Calculations on Y_{Si} in 3C-carborundum with DD-RSH-CAM yield a PL FWHM (300 K, electron capture, initial charge 0) of 0.49 eV. With r²SCAN with HSE06 band edges, we obtain for Ho_{Ga} in ordered Ga0.75Al0.25N in P-43m a PL FWHM (300 K, electron capture, initial charge +1) of 0.46 eV. With r²SCAN with HSE06 band edges, we obtain for C_{O} in CaCo2O4 in Pnma (4c position, (x, y, z) = (0.3, 0.25, 0.85)) (remark: further charges may be stable) an emission linewidth at 300 K for hole capture by the -1 charge state of 0.42 eV. With r²SCAN with HSE06 band edges, we obtain for Se_{P} in RuSi4P4 in P1 (Wyckoff position 1a (0.34, 0.23, 0.76)) an emission linewidth at 300 K for hole capture by the -1 charge state of 0.42 eV.